- Ag$_2$MgF$_5$ [#60]: r2SCAN meta-GGA (remark: metallic, and in good metals electrons carry most of the heat) B/G ratio 3.41, longitudinal acoustic velocity 3.26 km s⁻¹, transverse elastic wave velocity v$_t$ 1.50 km s⁻¹, Debye velocity 1.69 km s⁻¹, characteristic Debye temperature Θ 207 K, κ$_{min}$ 0.59 W/(m K)